Crystal	Case	Functional	Remark	Result
methylated amorphous SiO2 (a model of SiOCH), with 2.8 Si-CH3 and 1.4 OH per nm²	tricarbonyl(trimethylenemethane)ruthenium adsorbed on a full inhibitor layer of butylphosphonic acid (bound by BuPO3H2 + OH* → PC4H10O3* + H2O; 0.7 per nm²), 1.45 nm² cell	r2SCAN+rVV10	one patch of a glass that a learned potential made; the slab may have a lower form	shortest hydrogen–oxygen distance, from the molecule to the surface 2.39 Å; vertical distance of the precursor's Ru above the undisturbed layer's highest heavy atom 0.7 Å; net Bader charge on the adsorbed molecule -0.02 e
amorphous InGaZnO4 (cooled at 270 K/ps)	O atom (bonded to 4 In; 2.48 Å from the defect) at interstitial H (charge -1; as H on metal; nearest metals In at 1.8 Å, In at 1.9 Å, In at 2.6 Å, Zn at 3.2 Å and In at 3.6 Å)	r²SCAN	such values missed their lab check; a learned potential made the glass; usually not the lowest form at this charge; the sign means little, as η is near 1	¹⁷O NMR quadrupolar coupling parameter C_Q -2.50 MHz; asymmetry ηQ of the quadrupole coupling tensor 0.95